Formula & Space group & Case & Method & Remark & E_form [eV] \\
\hline
Y2Sc4InN7 & C2/m & neutral scandium vacancy (site 1 of 2), supercell size: 42 atoms, reference: pure elements & r2SCAN+rVV10 & - & 10.3 \\
SnSi3 & C2/m & neutral tin antisite on the silicon site (site 2 of 3), Si-rich case, periodic cell with 32 atoms & PET-OMat-S (machine-learned potential) & - & -0.4 \\
Ni2Cu4Al9 & P-3m1 & neutral Al-on-Cu antisite (next to 8 Al and 3 Cu), 45-atom cell, from the pure elements & MACE-MPA-0 (machine-learned potential) & - & 1.4 \\
BaO6Br2 & C2/c & neutral bromine vacancy, supercell size: 36 atoms, reference: pure elements & DFT-HSE06 & - & 0.9 \\
LaYSbO2 & I4mm & neutral Sb vacancy, 25-atom cell, from the pure elements & DFT-PBEsol & doubtful: the cell's symmetry or starting geometry may have kept it from a lower structure & 1.2 \\
SrMg2Y & P4/mmm & neutral yttrium antisite on the strontium site, supercell size: 32 atoms, reference: pure elements & DFT-r2SCAN & - & 0.1 \\
HfPd3Ga2 & P-3m1 & neutral gallium vacancy (next to 6 Hf and 8 Pd), supercell size: 36 atoms, reference: pure elements & DFT-r2SCAN & - & 2.0 \\
BaScB2O6 & R-3 & neutral Ba vacancy, 40-atom cell, from the pure elements & DFT-r2SCAN & - & 11.4 \\
yttrium niobate & P2/c & neutral oxygen self-interstitial, supercell size: 24 atoms, reference: pure elements & DFT-HSE06 & - & 1.6 \\
CaTlTeI & R3m & neutral calcium vacancy, supercell size: 28 atoms, reference: pure elements & DFT-HSE06 & doubtful: it includes the strain energy of another functional's geometry & 5.6 \\
Mn3B2 & P4/mbm & neutral manganese vacancy (4-fold site), Mn-rich case, periodic cell with 40 atoms & PET-OMat-S (machine-learned potential) & - & 2.0 \\
Cs3KCl4 & Cmmm & neutral cesium vacancy (site 2 of 2), supercell size: 32 atoms, reference: pure elements & DFT-PBEsol & - & 5.3 \\
Al2B2P3Sb & R3m & neutral P vacancy (site 3 of 3), 32-atom cell, from the pure elements & MACE-MPA-0 (machine-learned potential) & - & 1.4 \\
Zr3InN & Cmcm & neutral zirconium vacancy (15-fold site), supercell size: 30 atoms, reference: pure elements & DFT-PBEsol & - & 3.5 \\
Sr3HfAl2O9 & P-3m1 & neutral oxygen vacancy (next to 1 Al and 1 Hf), supercell size: 45 atoms, reference: pure elements & DFT-PBEsol & doubtful: the cell isn't fully relaxed & 0.2 \\
PtPdTe2Se2 & Pc & neutral Pt vacancy, 24-atom cell, from the pure elements & DFT-HSE06 & doubtful: it includes the strain energy of another functional's geometry & 0.3 \\
Cd5Zn3Se8 & P3m1 & neutral Zn interstitial, 48-atom cell, from the pure elements & r2SCAN+SOC & doubtful: it includes the strain energy of another functional's geometry & 2.0 \\
Sn4S3Se3Te2 & Pm & neutral tin antisite on the tellurium site (site 2 of 2), supercell size: 24 atoms, reference: pure elements & SOGGA11 & doubtful: it includes the strain energy of another functional's geometry & 0.8 \\
FePt4PdP & P4/mmm & neutral oxygen in an interstitial position, supercell size: 28 atoms, reference: pure elements & DFT-PBEsol & not the ground state & 1.6 \\
In4GaAs5 & I-4m2 & neutral gallium antisite on the indium site (site 1 of 2), supercell size: 30 atoms, reference: pure elements & DFT-HSE06 & doubtful: it includes the strain energy of another functional's geometry & -0.1 \\
HfTi3Cu2 & P4mm & neutral hafnium antisite on the copper site (13-fold site), supercell size: 24 atoms, reference: pure elements & DFT-PBEsol & - & 1.8 \\
Ga3AlSb4 & Amm2 & neutral Sb vacancy (next to 2 Al and 2 Ga), 32-atom cell, from the pure elements & DFT-r2SCAN & doubtful: it includes the strain energy of another functional's geometry & 3.6 \\
Ti3W5 & C2/m & neutral Ti-on-W antisite (next to 2 Ti and 6 W), 24-atom cell, Ti-rich & r2SCAN+SOC & doubtful: it includes the strain energy of another functional's geometry & 0.1 \\
WTiMo2S8 & Pmm2 & neutral molybdenum vacancy (site 1 of 2), supercell size: 24 atoms, reference: pure elements & OFR2 & doubtful: it includes the strain energy of another functional's geometry & 6.6 \\
Nb2VWC3 & R3m & neutral carbon vacancy (site 3 of 3), supercell size: 28 atoms, reference: pure elements & SevenNet-0 (machine-learned potential) & - & 1.5 \\
ZrPtIn & F-43m & neutral platinum antisite on the indium site, supercell size: 24 atoms, reference: pure elements & DFT-r2SCAN & - & 0.5 \\
Fe6CoSi & P4/mmm & neutral silicon vacancy, supercell size: 32 atoms, reference: pure elements & DFT-PBEsol & - & 3.8 \\
NiAgS4 & P2/c & neutral nickel antisite on the silver site, supercell size: 24 atoms, reference: pure elements & BEEF-vdW & doubtful: it includes the strain energy of another functional's geometry & -0.2 \\
TiMnRhSn & F-43m & neutral titanium vacancy, supercell size: 32 atoms, reference: pure elements & MACE-MPA-0+D3(BJ) (machine-learned potential) & - & 2.7 \\
WMoGe2Si2 & Amm2 & neutral molybdenum vacancy, supercell size: 36 atoms, reference: pure elements & DFT-HSE06 & doubtful: it includes the strain energy of another functional's geometry & 3.2 \\
zinc titanium nitride & I-42d & neutral titanium antisite on the zinc site, supercell size: 40 atoms, reference: pure elements & DFT (LDA) & doubtful: it includes the strain energy of another functional's geometry & -1.8 \\
Mg6Ga5Al & Immm & neutral magnesium vacancy (next to 2 Al, 6 Ga and 4 Mg), supercell size: 36 atoms, reference: pure elements & rMS-RPBEl & doubtful: it includes the strain energy of another functional's geometry & 0.6 \\